Computed values

tetragonal FeHfMnTa (P4mm, No. 99)
functional: r2SCAN
3d orbital population per Fe atom (occupied states): 6.9
normalized first moment of the occupied Fe 3d projected density of states about E_F: -1.77 eV

tetragonal Ir2LaZnZr (I-4m2, No. 119)
functional: r2SCAN
Re(ε) at 633 nm: 9.3
dielectric loss factor ε″ at 633 nm wavelength: 25

NaCrW2O8 (P2/c)
functional: r2SCAN+U
magnitude of the Cr quadrupole coupling constant: 1.70 MHz
maximum chromium nuclear quadrupole resonance (NQR) frequency: 0.875 MHz
V_zz(W): 18.9 ×10²¹ V/m²
asymmetry parameter η of the W EFG tensor: 0.96

triclinic C18H18GeSn (P-1, No. 2)
functional: r2SCAN+rVV10
distance to the convex hull: 218 meV/atom
cohesion energy: 4.89 eV per atom
crystal density: 1.73 g/cm^3
DFT+SOC formation energy: 0.065 eV per atom